First-principles data

r2SCAN run on SnMn2ZnO6 (R3, No. 146), neutral Mn vacancy (site 1 of 2), 40-atom cell, from the pure elements finished: defect formation energy = 4.06 eV
r2SCAN+SOC run on Hf6CN2 (P-31m, No. 162), neutral interstitial H, 27-atom cell, from the pure elements finished: defect formation energy = -1.14 eV
optB88-vdW run on NbTiBa2O6 (P4/mmm, No. 123), neutral Nb self-interstitial, 30-atom cell, from the pure elements (remark: doubtful: it includes the strain energy of another functional's geometry) finished: defect formation energy = 8.15 eV
PBEsol run on Ga3FeLa3Ge2 (P31m, No. 157), neutral Ga antisite on the Ge site, 27-atom cell, from the pure elements (remark: doubtful: the cells may be in different spin or electronic states, so their differences needn't come from the stated change) finished: defect formation energy = 0.58 eV
HSE06 run on NbCo2Al3 (P4/mmm), neutral Co vacancy, 24-atom cell, from the pure elements (remark: doubtful: it includes the strain energy of another functional's geometry) finished: defect formation energy = 1.00 eV
PBEsol run on IrFr4O4 (C2/m, No. 12), neutral Ir vacancy, 36-atom cell, from the pure elements (remark: not the ground state) finished: defect formation energy = 5.09 eV
SCAN run on MgPt2Ga (P63/mmc), neutral Pt interstitial, 32-atom cell, from the pure elements (remark: doubtful: it includes the strain energy of another functional's geometry) finished: defect formation energy = -1.11 eV
SevenNet-l3i5 (machine-learned potential) run on Zn3Au6Sr2 (R-3c, No. 167), neutral interstitial O, 44-atom cell, from the pure elements finished: defect formation energy = -1.23 eV
PBEsol run on Zn2PBr (I-42d, No. 122), neutral Br antisite on the P site, 32-atom cell, from the pure elements finished: defect formation energy = 2.37 eV
r2SCAN run on B1 yttrium(III) phosphide, neutral interstitial H, 32-atom cell, Y-rich finished: defect formation energy = 0.68 eV
MS-B86bl run on Fe2SrPAs (I4mm, No. 107), neutral Sr vacancy, 25-atom cell, from the pure elements (remark: doubtful: it includes the strain energy of another functional's geometry) finished: defect formation energy = 2.83 eV
optB88-vdW run on Ni6ScP4 (P-6m2, No. 187), neutral P vacancy (9-fold site), 33-atom cell, from the pure elements (remark: doubtful: it includes the strain energy of another functional's geometry) finished: defect formation energy = 1.81 eV
HSE06 run on InSc2N3 (P2/m, No. 10), neutral In antisite on the Sc site (site 1 of 3), 24-atom cell, from the pure elements (remark: doubtful: it includes the strain energy of another functional's geometry) finished: defect formation energy = 4.68 eV
SevenNet-l3i5 (machine-learned potential) run on Cs3TeO4F (P-43m), neutral F interstitial, 36-atom cell, from the pure elements finished: defect formation energy = -1.73 eV
PET-OMat-S+D3(BJ) (machine-learned potential) run on ordered Ga0.6Al0.4As0.8Sb0.2 (Cm, No. 8), neutral Ga vacancy (site 3 of 3), 30-atom cell, from the pure elements finished: defect formation energy = 2.28 eV
HSE06 run on MgCuSnS4 (Imma), neutral S vacancy (next to 1 Cu, 2 Mg and 1 Sn), 28-atom cell, from the pure elements (remark: doubtful: it includes the strain energy of another functional's geometry) finished: defect formation energy = -0.97 eV
PBEsol run on ordered In0.25Ga0.75Sb (R3m, No. 160), neutral Sb vacancy (site 1 of 8), 48-atom cell, from the pure elements (remark: doubtful) finished: defect formation energy = 2.79 eV
r2SCAN run on Al3Ga2InAs6 (Pmm2, No. 25), neutral In antisite on the As site (next to 4 Al), 24-atom cell, from the pure elements (remark: doubtful) finished: defect formation energy = 3.64 eV
HSE06 run on In3CuRh2La3 (P31m, No. 157), neutral In antisite on the La site, 27-atom cell, from the pure elements (remark: doubtful: it includes the strain energy of another functional's geometry) finished: defect formation energy = 1.62 eV
HSE06 run on Cu2GaAlTe4 (I-42m), neutral Te vacancy, 32-atom cell, from the pure elements (remark: doubtful: it includes the strain energy of another functional's geometry) finished: defect formation energy = 2.92 eV
HSE06 run on Sc4InGeC2 (P-6m2), neutral Ge interstitial, 32-atom cell, from the pure elements (remark: doubtful: it includes the strain energy of another functional's geometry) finished: defect formation energy = 1.82 eV
PBEsol run on ordered In0.4Al0.6As0.6Sb0.4 (Imm2, No. 44), neutral Sb vacancy (next to 4 In), 50-atom cell, from the pure elements finished: defect formation energy = 0.92 eV
r2SCAN+rVV10 run on Pt2Pd9Ag (P4/mmm), neutral Pt vacancy, 24-atom cell, from the pure elements finished: defect formation energy = 1.43 eV
HSE06 run on Zn2Ag2Ca3P4 (P-3m1, No. 164), neutral Ag antisite on the P site (3-fold site), 33-atom cell, from the pure elements (remark: doubtful: it includes the strain energy of another functional's geometry) finished: defect formation energy = 3.57 eV
PBEsol run on vanadium metal (V) (Pm-3n, No. 223), neutral vanadium vacancy (12-fold site), 32-atom cell, from the pure elements finished: defect formation energy = 2.57 eV
LAK run on Pt3Sn4 (R-3m), neutral Sn vacancy (6-fold site), 28-atom cell, Sn-rich (remark: doubtful: it includes the strain energy of another functional's geometry) finished: defect formation energy = 1.27 eV
rSCAN run on ordered Sn0.25Si0.75 (P-4m2, No. 115), neutral Sn antisite on the Si site (site 3 of 5), 24-atom cell, Sn-rich (remark: doubtful: it includes the strain energy of another functional's geometry) finished: defect formation energy = 0.52 eV
PBEsol run on V3ScB8 (P6/mmm, No. 191), neutral B vacancy (site 2 of 2), 48-atom cell, from the pure elements finished: defect formation energy = 1.28 eV
PBEsol run on HfPdSn (P63mc), neutral Pd vacancy, 36-atom cell, from the pure elements finished: defect formation energy = 1.96 eV
vdW-DF2 run on In3Se2S2 (R3m), neutral In interstitial, 28-atom cell, from the pure elements (remark: doubtful: it includes the strain energy of another functional's geometry) finished: defect formation energy = 0.08 eV
MS1 run on Cu2Pt7Ca3 (C2/m, No. 12), neutral Cu antisite on the Pt site (6-fold site), 36-atom cell, from the pure elements (remark: doubtful: it includes the strain energy of another functional's geometry) finished: defect formation energy = 0.80 eV
rVV10 run on WNbSe3Te (P3m1, No. 156), neutral Te vacancy (site 2 of 2), 48-atom cell, from the pure elements finished: defect formation energy = 1.97 eV